Calculated properties

Q: What does PBEsol on r2SCAN geometries give for dissolved Ni in TiSi₂ (Fddd) (Δμi ≤ 0 and vacancy E_f ≥ 0 as the only bounds on the rich limits, no limits from other compounds) (remark: the same calculation in r2SCAN missed its lab check)?
A: The activation energy for Si-vacancy-mediated diffusion at equilibrium under Ti-rich conditions, referenced to the most stable site is 2.31 eV and the equilibrium activation energy for diffusion by the Si vacancy mechanism, relative to its most stable site (Si-rich limit) is 4.58 eV.

Task: estimate the PBEsol on r2SCAN geometries result for dissolved Au in CoSi₂ (Fm3̄m) (Δμi ≤ 0 and vacancy E_f ≥ 0 as the only bounds on the rich limits, no limits from other compounds) (remark: the same calculation in r2SCAN missed its lab check; this route is in doubt).
Answer: activation energy for Si-vacancy-mediated diffusion at equilibrium under Co-rich conditions, referenced to the most stable site 2.37 eV and equilibrium activation energy for diffusion by the Si vacancy mechanism, relative to its most stable site (Si-rich limit) 5.15 eV

Q: What does r²SCAN give for dissolved In in WSi2 (I4/mmm) (rich limits set by the pure elements or spontaneous vacancies, ignoring other compounds) (remark: this method missed its lab check; may not be converged with the cell's size; this route is in doubt)?
A: The activation energy for Si-vacancy-mediated diffusion at equilibrium under W-rich conditions, referenced to the most stable site is 2.26 eV and the equilibrium activation energy for diffusion by the Si vacancy mechanism, relative to its most stable site (Si-rich limit) is 2.73 eV.

Q: What does r²SCAN give for dissolved Ge in TaSi₂ (P6₂22) (Δμi ≤ 0 and vacancy E_f ≥ 0 as the only bounds on the rich limits, no limits from other compounds) (remark: this method missed its lab check)?
A: The activation energy for Si-vacancy-mediated diffusion at equilibrium under Ta-rich conditions, referenced to the most stable site is 1.98 eV and the equilibrium activation energy for diffusion by the Si vacancy mechanism, relative to its most stable site (Si-rich limit) is 2.66 eV.